We ran optB88-vdW//r2SCAN+rVV10 on the reaction [C2H3O2]* + Ru(PhEt)(Et-chd) → [C2H3O2]Ru(PhEt)* + Et-chd (Ru(PhEt)(Et-chd) = (1-ethyl-1,4-cyclohexadiene)(ethylbenzene)ruthenium) at a full inhibitor layer of acetic acid (bound by AcOH → C2H3O2* + ½ H2; 7.6 per nm²) on bare Ru(0001) (1.57 nm² cell) (remark: not checked against measurements) and found that its reaction energy from the separated reactants to the separated products is 1.89 eV.
When the ligand transfer F* + AlCl(CH3)2 → Cl* + AlF(CH3)2, which hands Cl to a top Hf atom (originally bonded to 5 F and 3 O) on HfO2(-111) (monoclinic, fluorinated surface, 18.3 F/nm²) (1.31 nm² surface cell) is calculated with RPBE//r2SCAN+rVV10 (remark: not checked against measurements; the ligand ends on another atom; the starting site has a lower form; the surface is metastable, as it has a lower form), the reaction energy from the separated reactants to the separated products is 0.25 eV and the E_des(product) is -0.33 eV.
When the reaction SiN(C(CH3)(NCH(CH3)2))(CH(CH3)2)* → iPr-amd* + Si* on Ni/Si-terminated NiSi(111) (iPr-amd: N,N'-diisopropylacetamidinate) is calculated with r2SCAN+rVV10//rev-vdW-DF2 (remark: not checked against measurements), the reaction energy at infinite separation of the adsorbed species is -0.30 eV.
When the reaction Al(C2H5)2(CH3O)* → Al(C2H5)2* + CH3O* on Al-terminated Al3Ta(110) is calculated with RPBE//rev-vdW-DF2 (remark: this method puts whole depositions too far uphill), the reaction energy at infinite separation of the adsorbed species is 0.36 eV.
We ran ωB97M-V//r2SCAN+rVV10 on the reaction O-[C4H12NSi]* + HfCl4 → O-HfCl3* + [C4H12NSi]Cl at a full inhibitor layer of bis(dimethylamino)dimethylsilane (bound by SiMe2(NMe2)2 + H* → SiC4H12N* + C2H7N; 2.1 per nm²) on amorphous SiO2 with 4.1×10¹⁴ OH/cm² (1.45 nm² supercell) (remark: not checked against measurements; one patch of a glass that a learned potential made; other bonds change too; the slab has a lower form) and found that its E(adsorbed products) − E(separated reactants) is -1.07 eV and its reaction energy from the separated reactants to the separated products is -0.27 eV.
We ran RPBE//rev-vdW-DF2 on the bond-breaking step that turns adsorbed SiCl4 into adsorbed SiCl3 plus chlorine adatom on Co/Si-terminated CoSi(100) (remark: not checked against measurements) and found that its reaction energy at infinite separation of the adsorbed species is -0.98 eV.
When the surface reaction AlH(CH3)2(a) → AlH(CH3)(a) + CH3(a) on Al-terminated θ-CuAl2(001) prefunctionalized with 2.2 acac groups/nm² (1.83 nm² cell, acac: acetylacetonate) is calculated with r2SCAN+rVV10//rev-vdW-DF2 (remark: this method puts whole depositions too far uphill; the surface itself rearranges; the layer rearranges into a lower form than its reference; the layer rearranges into a higher form than its reference, and a lower one may exist; the layer has a lower arrangement that the search missed), the reaction energy at infinite separation of the adsorbed species is -0.49 eV.
We ran RPBE//rev-vdW-DF2 on the conversion of an adsorbed C6 ring into an adsorbed C6 chain on Mo(110) (chain-C6: a chain of bare carbon atoms, ring-C6: a ring of bare carbon atoms) (remark: not checked against measurements) and found that its reaction energy at infinite separation of the adsorbed species is -1.17 eV.
When the reaction BH2* → BH* + H* (decomposition of an adsorbed fragment; the group's H moves to a surface Si atom that is three or more bonds from its site, and its B atom bonds to a surface Si atom that is two bonds from its site) at the two atoms of one dimer (Si-BH2 and Si-H) on otherwise bare Si(001)-(2×1) strained −1.5% in plane (2.29 nm² surface cell) is calculated with HSE06-D3(BJ)//r2SCAN+rVV10 (remark: not checked against measurements; a state with two lone dangling bonds may have a lower, spin-polarized form; the initial surface has a lower form; the surface rearranged as it relaxed), the E_rxn is -0.73 eV.
When the WBr5 + Zn → WBr4 + ZnBr reaction with all species adsorbed on W(110) is calculated with rev-vdW-DF2 (remark: this method puts whole depositions too far uphill), the reaction energy at infinite separation of the adsorbed species is -0.60 eV.
We ran RPBE//rev-vdW-DF2 on the splitting of surface-bound SiH3N(C(CH3)(NCH3))(CH3) into surface-bound SiH2N(C(CH3)(NCH3))(CH3) and one hydrogen adatom on the Ni-terminated (100) face of δ-phase Ni2Si (unit cell with b < a < c) (remark: not checked against measurements) and found that its reaction energy at infinite separation of the adsorbed species is 0.05 eV.
We ran optB88-vdW//rev-vdW-DF2 on the reaction NbCp2* + H* → Nb(Cp)* + CpH* on Si-terminated NbSi2(10-12) (remark: this method puts whole depositions too far uphill) and found that its reaction energy at infinite separation of the adsorbed species is -1.16 eV.
When the reaction SiMe2(NMe2)2 → SiC6H18N2(H)* (in which the surface's O-H bond parts, with what it took from the surface in brackets; SiMe2(NMe2)2 = bis(dimethylamino)dimethylsilane) on amorphous MoO3 with 4.1 OH per nm² (a model of molybdenum's native oxide) (1.46 nm² cell) is calculated with r2SCAN+rVV10 (remark: not checked against measurements; one patch of a glass that a learned potential made), the E(adsorbed products) − E(separated reactants) is -1.71 eV.
When bond scission in SiH2Cl* yielding SiHCl* + H* on Si-terminated HfSi(210) (axes chosen so that b < c < a) is calculated with r2SCAN+rVV10//rev-vdW-DF2 (remark: not checked against measurements), the reaction energy at infinite separation of the adsorbed species is 0.04 eV.
We ran optB88-vdW//r2SCAN+rVV10 on the reaction HfCp2Me2 → Hf(C5H5)Me2* + C5H5* (HfCp2Me2 = bis(cyclopentadienyl)dimethylhafnium) on bare TiN(100) (1.16 nm² cell) (remark: not checked against measurements) and found that its E(adsorbed products) − E(separated reactants) is -0.96 eV.
We ran rev-vdW-DF2 on r2SCAN+rVV10 geometries on the reaction Al-O + NH3 → Al-NH2 + H-O of one molecule with one Al-O bond in amorphous Zr2Al2O7 (at one 1.79 Å bond picked for a low product, with the attacked Al bonded to 4 O, and the leaving O to 2 Al and 1 Zr at angles of 112° and 135° to the bond) (remark: the same calculation in r2SCAN+rVV10 missed its lab check on reaction energies; a learned potential made the glass; other bonds change too; the search is unsure in glasses with a metal; the attacked bond doesn't fully break) and found that its ΔE_rxn (vs. free molecule + empty glass, negative = favourable) is 0.40 eV.
We ran r2SCAN+rVV10//rev-vdW-DF2 on MoOI* → MoI* + O* on the Si-terminated Mo3Si(110) surface (remark: this method puts whole depositions too far uphill) and found that its reaction energy at infinite separation of the adsorbed species is 0.53 eV.
We ran RPBE//rev-vdW-DF2 on the CCHCCHCO* fragmentation step giving CHCCHC* + CO* on an Rh(111) slab (remark: not checked against measurements) and found that its reaction energy at infinite separation of the adsorbed species is -0.74 eV.
We ran optB88-vdW//rev-vdW-DF2 on the reaction N(CH3)3* → CH3N(CH2)CH3* + H* on Ni(111) (remark: not checked against measurements) and found that its reaction energy at infinite separation of the adsorbed species is 0.09 eV.
When the surface reaction CoH(PF3)4* + H* ⟶ Co(PF3)4* + H2* on the Al/Co-terminated CoAl(110) slab is calculated with optB88-vdW//rev-vdW-DF2 (remark: this method puts whole depositions too far uphill), the reaction energy at infinite separation of the adsorbed species is -0.28 eV.
When the reaction SiHI3* → SiI3* + H* on Si-terminated TaSi2(10-12) is calculated with RPBE//rev-vdW-DF2 (remark: not checked against measurements), the reaction energy at infinite separation of the adsorbed species is -0.89 eV.
We ran r2SCAN+rVV10 on the reaction Si-O + H2O → Si-OH + H-O of one molecule with one Si-O bond in borosilicate glass (Si30B8O72 model, Si:B = 15:4) (breaking one 1.62 Å bond, chosen for its low saddle-point energy, between an attacked Si with 4 O ligands and a leaving O linking 2 Si at an angle of 149°) (remark: this method missed its lab check on reaction energies; the glass is a bond-switching model) and found that its ΔE_rxn (vs. free molecule + empty glass, negative = favourable) is -0.42 eV.
We ran r2SCAN on r2SCAN+rVV10 geometries on the reaction P-O + H2 → P-H + H-O of one molecule with one P-O bond in Si28B6P4O75 model of BPSG with three B and two P for every 14 Si (one site selected for a low-lying product, d(P–O) = 1.57 Å, ∠P–O–Si = 163°, attacked P with 4 O neighbors, leaving O with 1 P and 1 Si) (remark: the same calculation in r2SCAN+rVV10 missed its lab check on reaction energies; the glass is a bond-switching model) and found that its ΔE_rxn (vs. free molecule + empty glass, negative = favourable) is -0.12 eV.
We ran optB88-vdW//rev-vdW-DF2 on the reaction Ir(PF3)2* → Ir(PF3)* + PF3* on Al/Ir-terminated IrAl(110) (remark: this method puts whole depositions too far uphill) and found that its reaction energy at infinite separation of the adsorbed species is 0.13 eV.
We ran RPBE//r2SCAN+rVV10 on the reaction MoO2Cl2 → MoO2Cl* + Cl* (dissociative adsorption) on bare Cu(110) (1.08 nm² cell) (remark: not checked against measurements; a structure isn't fully relaxed) and found that its reaction energy at the most stable site found, from separated reactants to product is -0.63 eV.
When the etch step (*N)2SiF2 + COF2(g) → (*N)SiF3 + *N(COF) (COF2 breaking the Si-N back bond; once the site has reacted with 1 HF) on amorphous Si3N4 with 4.3 F and 4.3 NH per nm² (at the Si that starts bonded to F at 1.58, F at 1.58, N at 1.72 and N at 1.74 Å, whose 1.72 Å bond breaks, 1.16 nm² cell) is calculated with r2SCAN+rVV10 (remark: not checked against measurements; its edge-sharing tetrahedra may be unusually reactive; one patch of a glass that a learned potential made; one site of one small amorphous model; the surface is metastable, as it has a lower form), the E(product) − E(separated reactants) is -1.31 eV.
When the reaction HI* + O* → OH* + I* on Al-terminated γ-TiAl(110) is calculated with optB88-vdW//rev-vdW-DF2 (remark: not checked against measurements), the reaction energy at infinite separation of the adsorbed species is -0.31 eV.
When the reaction Si-H + H2 → Si-H + H2 of one molecule with one Si-H bond in hydrogenated amorphous silicon (a-Si:H) containing 10% hydrogen (H12Si108 supercell) (at one 1.49 Å bond picked for a low transition state, with the attacked Si bonded to 2 H and 2 Si, and the leaving H to 1 Si) is calculated with PBE0-D3(BJ) on r2SCAN+rVV10 geometries (remark: the same calculation in r2SCAN+rVV10 missed its lab check on reaction energies; a learned potential made the glass; some cells of the glass have a lower form; an exchange, so it measures only a rearrangement of the glass), the reaction energy ΔE (from the isolated molecule and bare glass, byproduct released as gas, negative if favorable) is 0.00 eV.
When the reaction Al(CH2CHCH2)(CH3)* → Al(CH2CHCH2)* + CH3* on Al/Ni-terminated NiAl(110) is calculated with optB88-vdW//rev-vdW-DF2 (remark: this method puts whole depositions too far uphill), the reaction energy at infinite separation of the adsorbed species is 0.61 eV.
We ran RPBE//rev-vdW-DF2 on the reaction of adsorbed Pt(CH2CHCH2)2 with adsorbed H to give adsorbed Pt(CH2CHCH2) and CH3CHCH2 on silicon-terminated PtSi(011) (lattice constants b < a < c) (remark: this method puts whole depositions too far uphill) and found that its reaction energy at infinite separation of the adsorbed species is -0.14 eV.
When the bond-breaking step that turns adsorbed Al(C2H5)3Cl into adsorbed Al(C2H5)3 plus chlorine adatom on Al/Sc-terminated Al3Sc(111) is calculated with RPBE//rev-vdW-DF2 (remark: this method puts whole depositions too far uphill), the reaction energy at infinite separation of the adsorbed species is -0.20 eV.
We ran optB88-vdW//rev-vdW-DF2 on the elementary step POF3* + * → PF3* + O* on Ir(111) (remark: not checked against measurements) and found that its reaction energy at infinite separation of the adsorbed species is -0.75 eV.